Calculations on Ta2Nb2V2AsP5 (Cm) with AM05 yield a N(E) within ~0.4 eV of EF of 0.331 states/eV per atom.
With HSE06 hybrid DFT, we obtain for orthorhombic TaNb2Cu6In3 (Cmmm) a N(E) within ~0.4 eV of EF of 0.366 states/eV per atom.
Calculations on tetragonal Cu2AuSbSe4 (I-42m) with DFT-LDA yield a N(E) within ~0.4 eV of EF of 0.371 states/eV per atom.
With DFT (PBEsol), we obtain for rhombohedral LaAl3 (lanthanum trialuminide) (R-3m) a N(E) within ~0.4 eV of EF of 0.401 states/eV per atom.
Calculations on trigonal Ti2CuAl9 (P-3m1) with HSE12s yield a N(E) within ~0.4 eV of EF of 0.332 states/eV per atom.
Calculations on orthorhombic W3Zn2CdAl6 (Fmmm) with AM05 yield a N(E) within ~0.4 eV of EF of 0.140 states/eV per atom.
With r2SCAN meta-GGA, we obtain for Fe3S4 (Fd-3m) (at 5 GPa) (remark: doubtful: the run may have ended in a false, metastable or unconverged electronic or spin state) a N(E) within ~0.4 eV of EF of 0.685 states/eV per atom, a spin polarization near the Fermi level of -77.37 % and a maximum spin magnetic moment on a single atom of 2.768 μB.
With r2SCAN+SOC, we obtain for tetragonal ScHfTi2Sb2 (I4mm) a N(E) within ~0.4 eV of EF of 0.775 states/eV per atom.
Calculations on tetragonal ScPd2Zn3 (P4mm) with r2SCAN meta-GGA yield a N(E) within ~0.4 eV of EF of 0.402 states/eV per atom.
With r2SCAN+SOC, we obtain for cubic Ta3Se (Pm-3n) a N(E) within ~0.4 eV of EF of 0.441 states/eV per atom.
With PBEsol+SOC, we obtain for WPt (Pmma) a N(E) within ~0.4 eV of EF of 0.619 states/eV per atom.
With r2SCAN+D3(BJ)-ATM+SOC, we obtain for monoclinic Ta5Mo (P2/m) a N(E) within ~0.4 eV of EF of 1.089 states/eV per atom.
With r2SCAN meta-GGA, we obtain for monoclinic Th4Si3GeSe4 (C2/m) a N(E) within ~0.4 eV of EF of 0.180 states/eV per atom and a highest Γ-point phonon frequency of the simulation cell of 308.8 1/cm.
With r2SCAN+SOC, we obtain for tetragonal TaVCu6Zn4 (I4/mmm) (at 15 GPa) a N(E) within ~0.4 eV of EF of 0.439 states/eV per atom.
Calculations on Zr3AlC2 MAX phase with HISS yield a N(E) within ~0.4 eV of EF of 0.203 states/eV per atom.
Calculations on La2Pt2Zn (C2/m) with HSEsol yield a N(E) within ~0.4 eV of EF of 0.483 states/eV per atom.